intermetallic NbCo4Ni (F-43m), neutral vacant Nb site, 24 atoms per supercell, pure elements as reference by DFT-r2SCAN => formation enthalpy 3.38 eV
Hf8C4N3 (C2/m), neutral Hf vacancy (next to 2 C and 3 N), 30-atom cell, from the pure elements by DFT-r2SCAN => formation enthalpy 4.34 eV
cadmium diphosphate (P-1), neutral vacant P site (site 1 of 2), 44 atoms per supercell, pure elements as reference by DFT-r2SCAN => formation enthalpy 11.42 eV
Cd5HgSe5Te (Cm), neutral vacant Se site (site 3 of 5), 36 atoms per supercell, pure elements as reference by DFT-PBEsol => formation enthalpy 2.04 eV
intermetallic SrZnGa2Sn (Imm2), neutral vacant Ga site (5-fold site), 25 atoms per supercell, pure elements as reference by OFR2 (remark: doubtful: it includes the strain energy of another functional's geometry) => formation enthalpy 1.14 eV
Al3PAs2 (Pm), neutral P on the Al site (site 3 of 6), 48 atoms per supercell, pure elements as reference by revTPSS (remark: doubtful: it includes the strain energy of another functional's geometry) => formation enthalpy 2.88 eV
titanium niobium carbide Ti5Nb3C4 (Cm), neutral vacant Ti site (site 3 of 4), 24 atoms per supercell, pure elements as reference by DFT-r2SCAN => formation enthalpy 4.33 eV
In2Al5As5Sb2 (Cm), neutral Sb vacancy (site 2 of 2), 42-atom cell, from the pure elements by r2SCAN+D4 (remark: doubtful: it includes the strain energy of another functional's geometry) => formation enthalpy 3.59 eV
tungsten molybdenum vanadium telluride WMo2VTe8 (P-6m2), neutral interstitial Mo, 36 atoms per supercell, pure elements as reference by DFT-r2SCAN (remark: doubtful: it includes the strain energy of another functional's geometry) => formation enthalpy 1.70 eV
Sn5Ge9Si2 (Cm), neutral vacant Sn site (site 2 of 5), 48 atoms per supercell, pure elements as reference by DFT (LDA) (remark: doubtful: it includes the strain energy of another functional's geometry) => formation enthalpy 0.98 eV
Ba2GeTe5 (Cm), neutral interstitial Te, 32 atoms per supercell, pure elements as reference by vdW-DF (remark: doubtful: it includes the strain energy of another functional's geometry) => formation enthalpy 0.70 eV
palladium monoselenide (R3m), neutral Pd on the Se site, 30-atom cell, Se-rich growth conditions by DFT-HSE06 (remark: doubtful: it includes the strain energy of another functional's geometry) => formation enthalpy 2.05 eV